{"compound": "H_i in the interfacial region of HfSiO4 on Si(001)", "system": "7.9 Å into the Si from interface 2, the lower (001) face of Si against HfSiO4, bonded to 2 Si at charge +1, bonded to 1 Si at charge -1, Fermi level at the VBM of Si, against H2 molecules", "method": "r2SCAN", "remark": "one site in one model; not checked against measurements", "formation energy, charge state +1 [eV]": 1.06, "formation energy, charge state 0 [eV]": 1.59, "formation energy, charge state -1 [eV]": 2.17}
{"compound": "reaction Al(CH3)2Cl* → Al(CH3)Cl* + CH3* on Al/Ni-terminated NiAl(110) precovered with 7.5 Cl per nm²", "system": "0.94 nm² cell", "method": "harmonic transition-state theory on rev-vdW-DF2", "remark": "this method missed its lab check on clean surfaces' barriers; the layer rearranges into a higher form than its reference, and a lower one may exist; an adsorbed state may be short-lived; only an estimate, as no saddle converged; may be too fast, as any rise to the separated fragments isn't counted", "decadic logarithm of the forward rate coefficient in s⁻¹ at 200 °C": 5.0, "decadic logarithm of the forward rate coefficient in s⁻¹ at 300 °C": 6.2, "decadic logarithm of the forward rate coefficient in s⁻¹ at 400 °C": 7.1}
{"compound": "4H-SiC(000-1), with one H on each top C atom, after adsorbing 4.1 H per nm²", "system": "removal of one surface atom as SiH(g), 0.98 nm² cell", "method": "r2SCAN+rVV10", "remark": "not checked against measurements; a rebuilt layer, which a real surface needn't reach; an upper bound; on the hexagonally stacked one of this polytype's two terraces", "ΔE_rem (minimum over sites found, any ligands supplied by the surface) [eV]": 9.14}
{"compound": "adsorbate-free Rh (111) facet", "system": "C atom (in a molecule with no bond to the surface; bonded to 2 H, C and Ga; one of 3 alike) of intact adsorbed GaEt3, coverage 1.01 per nm²", "method": "r2SCAN ΔSCF on r2SCAN+rVV10 geometries", "remark": "its lab check passed, but had no case like this; at best metastable, as a reacted form is lower; a charge-transfer final state, so the main line may lie higher", "C 1s BE (vs. EF, one-point calibration to experiment) [eV]": 283.59}